Calculated properties

[r²SCAN] magnesium selenate (MgSeO4) in Cmcm, no. 63: electron DOS mass = 0.55 mₑ, hole density-of-states effective mass = 3.27 mₑ, minimum CB to CB+1 separation ΔE_min around the CBM = 1.08 eV, electron effective mass in the lightest direction = 0.41 mₑ, electron effective mass in the heaviest direction = 0.68 mₑ, energy separation between the CBM and the opposite-spin conduction band edge = 0.00 eV
[r²SCAN+rVV10] barium magnesium titanium oxide (Ba2MgTi3O9) in P4/mmm, no. 123: electron DOS mass = 1.55 mₑ, hole density-of-states effective mass = 7.82 mₑ, minimum CB to CB+1 separation ΔE_min around the CBM = 0.00 eV, electron effective mass in the lightest direction = 0.51 mₑ, electron effective mass in the heaviest direction = 2.39 mₑ, energy separation between the CBM and the opposite-spin conduction band edge = 0.00 eV
[r²SCAN+rVV10] wurtzite-derived Zn3WN4: electron DOS mass = 1.21 mₑ, hole density-of-states effective mass = 1.44 mₑ, minimum CB to CB+1 separation ΔE_min around the CBM = 0.00 eV, electron effective mass in the lightest direction = 0.87 mₑ, electron effective mass in the heaviest direction = 1.47 mₑ, energy separation between the CBM and the opposite-spin conduction band edge = 0.00 eV
[r²SCAN] CaBi2Se4 in R-3m: electron DOS mass = 0.25 mₑ, hole density-of-states effective mass = 0.35 mₑ, r²SCAN mean hole effective mass mh* = 0.37 mₑ, minimum CB to CB+1 separation ΔE_min around the CBM = 0.42 eV, electron effective mass in the lightest direction = 0.17 mₑ, electron effective mass in the heaviest direction = 0.64 mₑ
[a calculation of effective masses (r²SCAN on HSE06's structure, without spin-orbit coupling)] Mg2GaPN4 in Pmn21: electron DOS mass = 0.34 mₑ, hole density-of-states effective mass = 3.47 mₑ, average effective mass of holes = 1.83 mₑ, minimum CB to CB+1 separation ΔE_min around the CBM = 1.36 eV, electron effective mass in the lightest direction = 0.24 mₑ, electron effective mass in the heaviest direction = 0.45 mₑ
[r²SCAN+rVV10, without spin-orbit coupling, at 300 K] Ag2SiTe2Se in Cmc2_1, no. 36: electron DOS mass = 0.15 mₑ, hole density-of-states effective mass = 1.19 mₑ
[r²SCAN+rVV10] barium triselenide (BaSe3) in P-42_1m, no. 113: electron DOS mass = 0.85 mₑ, hole density-of-states effective mass = 3.26 mₑ, minimum CB to CB+1 separation ΔE_min around the CBM = 0.11 eV, electron effective mass in the lightest direction = 0.48 mₑ, electron effective mass in the heaviest direction = 0.89 mₑ, energy separation between the CBM and the opposite-spin conduction band edge = 0.00 eV
[r²SCAN+rVV10] thortveitite (scandium disilicate) in C2/m, no. 12: electron DOS mass = 2.04 mₑ, hole density-of-states effective mass = 5.73 mₑ, minimum CB to CB+1 separation ΔE_min around the CBM = 0.57 eV, electron effective mass in the lightest direction = 1.84 mₑ, electron effective mass in the heaviest direction = 2.56 mₑ, energy separation between the CBM and the opposite-spin conduction band edge = 0.00 eV
[r²SCAN+rVV10] trigonal manganese bismuth selenide: electron DOS mass = 0.14 mₑ, hole density-of-states effective mass = 1.60 mₑ, minimum CB to CB+1 separation ΔE_min around the CBM = 0.63 eV, electron effective mass in the lightest direction = 0.14 mₑ, electron effective mass in the heaviest direction = 0.74 mₑ, energy separation between the CBM and the opposite-spin conduction band edge = 0.17 eV
[r²SCAN+rVV10] Ta3O6N in Cm: electron DOS mass = 1.12 mₑ, hole density-of-states effective mass = 4.82 mₑ, minimum CB to CB+1 separation ΔE_min around the CBM = 0.31 eV, electron effective mass in the lightest direction = 0.47 mₑ, electron effective mass in the heaviest direction = 3.22 mₑ, energy separation between the CBM and the opposite-spin conduction band edge = 0.00 eV
[r²SCAN+rVV10] MgZnSi2P4 in I-4: electron DOS mass = 0.36 mₑ, hole density-of-states effective mass = 0.55 mₑ, minimum CB to CB+1 separation ΔE_min around the CBM = 0.74 eV, electron effective mass in the lightest direction = 0.29 mₑ, electron effective mass in the heaviest direction = 0.56 mₑ, energy separation between the CBM and the opposite-spin conduction band edge = 0.00 eV
[r²SCAN] ZnIn2GeN4 in I-42m, no. 121: electron DOS mass = 0.10 mₑ, hole density-of-states effective mass = 2.06 mₑ, minimum CB to CB+1 separation ΔE_min around the CBM = 2.92 eV, electron effective mass in the lightest direction = 0.10 mₑ, electron effective mass in the heaviest direction = 0.11 mₑ, energy separation between the CBM and the opposite-spin conduction band edge = 0.00 eV
[r²SCAN] rhombohedral germanium telluride: electron DOS mass = 0.48 mₑ, hole density-of-states effective mass = 0.84 mₑ, minimum CB to CB+1 separation ΔE_min around the CBM = 0.23 eV, electron effective mass in the lightest direction = 0.09 mₑ, electron effective mass in the heaviest direction = 0.29 mₑ, energy separation between the CBM and the opposite-spin conduction band edge = 0.00 eV
[r²SCAN] AgCu2AsS4 in Pmn2_1, no. 31: electron DOS mass = 0.14 mₑ, hole density-of-states effective mass = 1.87 mₑ, minimum CB to CB+1 separation ΔE_min around the CBM = 0.35 eV, electron effective mass in the lightest direction = 0.14 mₑ, electron effective mass in the heaviest direction = 0.17 mₑ, energy separation between the CBM and the opposite-spin conduction band edge = 0.00 eV
[r²SCAN+rVV10, without spin-orbit coupling, at 300 K] Sr2SiS4 in P2_1/m, no. 11: electron DOS mass = 1.11 mₑ, hole density-of-states effective mass = 2.26 mₑ
[r²SCAN+rVV10] sodium gallate (NaGaO2) in Pna2_1, no. 33: electron DOS mass = 0.37 mₑ, hole density-of-states effective mass = 3.86 mₑ, minimum CB to CB+1 separation ΔE_min around the CBM = 3.40 eV, electron effective mass in the lightest direction = 0.36 mₑ, electron effective mass in the heaviest direction = 0.39 mₑ, energy separation between the CBM and the opposite-spin conduction band edge = 0.00 eV
[r²SCAN] ordered Mg0.5Hg0.5O in R-3m, no. 166: electron DOS mass = 1.90 mₑ, hole density-of-states effective mass = 4.50 mₑ, minimum CB to CB+1 separation ΔE_min around the CBM = 2.75 eV, electron effective mass in the lightest direction = 0.37 mₑ, electron effective mass in the heaviest direction = 1.15 mₑ, energy separation between the CBM and the opposite-spin conduction band edge = 0.00 eV
[r²SCAN, without spin-orbit coupling, at 300 K] Mg8Ge8As12P3N in C2, no. 5: electron DOS mass = 0.20 mₑ, hole density-of-states effective mass = 0.82 mₑ
[r²SCAN, without spin-orbit coupling, at 300 K] quartz-type aluminum arsenate: electron DOS mass = 0.50 mₑ, hole density-of-states effective mass = 15.46 mₑ
[r²SCAN+rVV10] gadolinium bismuth sulfide (GdBiS3) in R3c, no. 161: electron DOS mass = 3.46 mₑ, hole density-of-states effective mass = 0.51 mₑ, minimum CB to CB+1 separation ΔE_min around the CBM = 0.00 eV, electron effective mass in the lightest direction = 0.64 mₑ, electron effective mass in the heaviest direction = 1.15 mₑ, energy separation between the CBM and the opposite-spin conduction band edge = 0.00 eV
[a calculation of effective masses (r²SCAN on HSE06's structure, without spin-orbit coupling)] sodium zinc platinum oxide (Na2ZnPtO4) in P2/m, no. 10: electron DOS mass = 1.18 mₑ, hole density-of-states effective mass = 3.22 mₑ, average effective mass of holes = 1.48 mₑ, minimum CB to CB+1 separation ΔE_min around the CBM = 1.15 eV, electron effective mass in the lightest direction = 0.76 mₑ, electron effective mass in the heaviest direction = 1.11 mₑ
[r²SCAN] Sr3B2S6 in C2/c, no. 15: electron DOS mass = 3.11 mₑ, hole density-of-states effective mass = 3.93 mₑ, minimum CB to CB+1 separation ΔE_min around the CBM = 0.00 eV, electron effective mass in the lightest direction = 1.19 mₑ, electron effective mass in the heaviest direction = 6.34 mₑ, energy separation between the CBM and the opposite-spin conduction band edge = 0.00 eV
[a calculation of effective masses (r²SCAN on HSE06's structure, without spin-orbit coupling)] gallium tantalum oxide (GaTaO3) in C2/m, no. 12: electron DOS mass = 1.23 mₑ, hole density-of-states effective mass = 7.95 mₑ, average effective mass of holes = 2.50 mₑ, minimum CB to CB+1 separation ΔE_min around the CBM = 0.22 eV, electron effective mass in the lightest direction = 0.71 mₑ, electron effective mass in the heaviest direction = 1.93 mₑ
[r²SCAN] Bi2GeS4 in R-3m, no. 166: electron DOS mass = 0.39 mₑ, hole density-of-states effective mass = 0.61 mₑ, r²SCAN mean hole effective mass mh* = 0.40 mₑ, minimum CB to CB+1 separation ΔE_min around the CBM = 0.76 eV, electron effective mass in the lightest direction = 0.19 mₑ, electron effective mass in the heaviest direction = 2.92 mₑ